Computed values

compound  symmetry  system  functional  phonon frequency below which 50% of the heat is carried for a grain size of 100 nm [cm-1]  phonon frequency below which 90% of the heat is carried for a grain size of 100 nm [cm-1]
Li2ZnGeS4  Pc  at 600 K  r²SCAN  53  107
α-MnSe  Fm-3m  at 300 K  r²SCAN  91  144
alpha-lithium nitridovanadate  -  at T = 300 K  r²SCAN  136  410
CoAl3O6  R3  at 300 K  r2SCAN+U  192  389
tetragonal Mg<sub>14</sub>ZnNiO<sub>16</sub>  No. 123  at T = 600 K  r2SCAN+U  157  440
triclinic CuMn<sub>2</sub>(PO<sub>4</sub>)<sub>3</sub>  No. 2  at T = 300 K  r2SCAN+U  105  364
orthorhombic Al<sub>2</sub>Se<sub>3</sub> (aluminum selenide)  No. 44  at T = 300 K  r2SCAN+rVV10  69  129
pyrochlore Nd<sub>2</sub>Tc<sub>2</sub>O<sub>7</sub>  -  at T = 600 K  r²SCAN  67  270